Crystal & Case & Functional & Remark & Energy of the equally strained crystal that it was cut from relative to the bulk monoclinic (P21/c) phase without strain [meV per cation] \\
\hline
isolated slab with 6 metal-atom layers built from bulk antipolar Pbca Hf0.5Zr0.5O2 in the (010) orientation & orientation given for a 10.0 Å × 5.2 Å × 5.1 Å cell, alternating hafnium and zirconium planes, biaxial strain ε = +3%, bare surfaces & PBEsol on r2SCAN+rVV10 geometries & not checked against measurements & 120.2 \\
a free-standing (100) film of 6 cation layers cut from antipolar orthorhombic (Pbca) HfO2 & indexed on a 10.0 × 5.2 × 5.0 Å cell, at +1.5% biaxial strain, bare & PBEsol on r2SCAN+rVV10 geometries & not checked against measurements & 61.5 \\
isolated slab with 6 metal-atom layers built from bulk non-polar Pbcn ZrO2 in the (100) orientation & hkl for a 5.0 × 5.6 × 5.2 Å cell, ε_biax = +1.5%, bare & LDA on r2SCAN+rVV10 geometries & not checked against measurements & 211.3 \\